Compound	Symmetry	Functional	Result
Li₅Pt₃B	P6̄2m	DFT (r2SCAN)	plasma frequency anisotropy ω_p,mid/ω_p,max along the principal axes 0.42
LiMgPdGe	F4̄3m	DFT (r2SCAN)	plasma frequency anisotropy ω_p,mid/ω_p,max along the principal axes 1
rutile TaO₂	P4₂/mnm	DFT (r2SCAN)	plasma frequency anisotropy ω_p,mid/ω_p,max along the principal axes 0.40; mean imaginary relative permittivity ε″ due to interband transitions in the 800–2500 nm range 0.8; ⟨σ_abs⟩/V over the 700–1350 nm band for a small sphere in H₂O 13.7 μm² per μm³; ⟨σ_abs⟩/V over the 400–700 nm band for a small sphere in H₂O 33.5 μm² per μm³
Cu₃MgS₈	C2/m	DFT (r2SCAN)	plasma frequency anisotropy ω_p,mid/ω_p,max along the principal axes 0.84; mean imaginary relative permittivity ε″ due to interband transitions in the 800–2500 nm range 11.1; ⟨σ_abs⟩/V over the 700–1350 nm band for a small sphere in H₂O 28.4 μm² per μm³; ⟨σ_abs⟩/V over the 400–700 nm band for a small sphere in H₂O 10.5 μm² per μm³